r²SCAN with HSE06 band edges predicts that the Si self-interstitial in wurtzite silicon carbide has a number of unpaired electrons in the +4 charge state of 0.00, a number of unpaired electrons in the +3 charge state of 1, a number of unpaired electrons in the +2 charge state of 0.00 and a number of unpaired electrons in the 0 charge state of 0.00.

r²SCAN with HSE06 band edges predicts that a F-on-O antisite in K3(SeO4)F (I4/mcm, No. 140) has a number of unpaired electrons in the +1 charge state of 0.00, a number of unpaired electrons in the 0 charge state of 1 and a number of unpaired electrons in the -1 charge state of 0.00.

r²SCAN with HSE06 band edges gives Cd vacancy in CdGeN2 (Pna21) a number of unpaired electrons in the -1 charge state of 1 and a number of unpaired electrons in the -2 charge state of 0.00.

r²SCAN+rVV10 with HSE06 band edges gives substitutional C on the P site in Na4HgP2 (R-3m, No. 166) a number of unpaired electrons in the +1 charge state of 0.00, a number of unpaired electrons in the 0 charge state of 1 and a number of unpaired electrons in the -1 charge state of 0.00.

r²SCAN with HSE06 band edges predicts that the Pd self-interstitial in Ca2PdO4 (Pbam, No. 55) has a number of unpaired electrons in the +2 charge state of 0.00, a number of unpaired electrons in the +1 charge state of 1 and a number of unpaired electrons in the 0 charge state of 0.00.

r²SCAN with HSE06 band edges predicts that an Al-on-Ca antisite in CaAlO(BO3) (Ccc2, No. 37) has a number of unpaired electrons in the +1 charge state of 0.00, a number of unpaired electrons in the 0 charge state of 1 and a number of unpaired electrons in the -1 charge state of 0.00.

r²SCAN with HSE06 band edges gives substitutional Nb on the Zr site in NaCuZrS3 (Cmcm, No. 63) a number of unpaired electrons in the +1 charge state of 0.00, a number of unpaired electrons in the 0 charge state of 1 and a number of unpaired electrons in the -1 charge state of 2.

r²SCAN with HSE06 band edges gives substitutional Mg on the Y site in YAg2GaS4 (P1, No. 1) (1a site at (0.38, 0.59, 0.97)) a number of unpaired electrons in the +1 charge state of 0.00, a number of unpaired electrons in the 0 charge state of 1 and a number of unpaired electrons in the -1 charge state of 0.00.